Compound	Space group	Functional	Result
SrY₃Rh₈	R3m, rhombohedral	r2SCAN	average volume of strontium atoms by Bader partitioning 15.9 Å3; average volume of yttrium atoms by Bader partitioning 14.7 Å3; average volume of rhodium atoms by Bader partitioning 19.3 Å3
tetragonal Rb2TeBr6	I4/m	r2SCAN+rVV10	nearest-neighbour bond length d(Te–Br) 2.71 Å; nearest-neighbour bond length d(Rb–Br) 3.57 Å
EuCoAs₂	Cmcm, orthorhombic	r2SCAN	occupied As 4s band center relative to the Fermi level -11.44 eV; electron occupation of the 4p subshell per arsenic atom 3.5; occupied As 4p band center relative to the Fermi level -3.75 eV
Ba2Mg3Zn	R-3m	r2SCAN	volume-normalised absorption cross-section of a small spherical particle in water over 400–700 nm 29 μm²/μm³; volume-normalised absorption cross-section of a small spherical particle in water over 700–1350 nm 5.3 μm²/μm³